compound, space group, case, functional, remark, result
Ag7Al3, No. 12, "[001], [010] shear strain component = +2.25%", BEEF-vdW, doubtful, DOS within ~0.2 eV of EF 0.243 states/eV per atom
CrCo4, I4/m, -, rMS-RPBEl, doubtful, DOS within ~0.2 eV of EF 0.848 states/eV per atom; spin polarization P close to the Fermi level -59.71 %; maximum spin magnetic moment on a single atom 1.550 μ_B
KZrS2, No. 166, -, PBEsol+SOC, -, DOS within ~0.2 eV of EF 0.460 states/eV per atom; average electron speed at the Fermi level 4.614 10⁵ m/s
HfFePtSi2, I-4m2, on the lattice of HfFeNiSi2, DFT (LDA), -, DOS within ~0.2 eV of EF 0.392 states/eV per atom
Al4N3P, No. 38, -, AM05, -, DOS within ~0.2 eV of EF 0.058 states/eV per atom
NbMnGaC, No. 187, using the VMnGaC cell parameters, TASK, -, DOS within ~0.2 eV of EF 0.465 states/eV per atom; spin polarization P close to the Fermi level -7.03 %; maximum spin magnetic moment on a single atom 2.367 μ_B
Ba2Ni2Pd2Sb3, I-4m2, -, DFT (LDA), -, DOS within ~0.2 eV of EF 0.591 states/eV per atom
Pd4AuCuSn4, Pm, +1.2% uniaxial strain along [010], DFT-PBEsol, -, "DOS within ~0.2 eV of EF 0.360 states/eV per atom; strain energy per atom 0.806 meV/atom; σ (uniaxial, tension positive) 1.169 GPa"
Lu3ScGe4, No. 8, -, rev-vdW-DF2, -, DOS within ~0.2 eV of EF 0.458 states/eV per atom
PdCoSn6, No. 148, -, DFT (LDA), -, DOS within ~0.2 eV of EF 0.638 states/eV per atom
KLiHgAs, No. 160, -, SCAN, -, DOS within ~0.2 eV of EF 0.587 states/eV per atom; average electron speed at the Fermi level 3.121 10⁵ m/s
TiCrP8, No. 5, -, vdW-DF2, -, DOS within ~0.2 eV of EF 0.389 states/eV per atom; spin polarization P close to the Fermi level -48.97 %; maximum spin magnetic moment on a single atom 0.992 μ_B